DFT results

Calculations on an ordered monolayer of the thiol C6H5F9S (R-SH → RS* + H*, R = 1H,1H,2H,2H-perfluorohexyl, H* on a surface anion) on pristine (001) facet of monoclinic-phase HfO₂ (1.9 molecules per nm², 1 per cell) with BEEF-vdW on rev-vdW-DF2 geometries (remark: this kind of calculation missed its lab check; such changes were mostly too negative; the surface may rebuild to a lower form; includes a rearrangement of the surface) yield a change in work function after coating, taken as the vacuum-level step with band bending neglected of -0.09 eV.

Calculations on an ordered monolayer of the phosphonic acid C18H39O3P (R-PO(OH)2 → RPO3* + H2, R = octadecyl) on bare Rh(111) (4.02 molecules per nm², 1 per cell) with BEEF-vdW on rev-vdW-DF2 geometries (remark: this kind of calculation missed its lab check; such changes were mostly too negative) yield a work function shift ΔΦ on coating of -0.86 eV.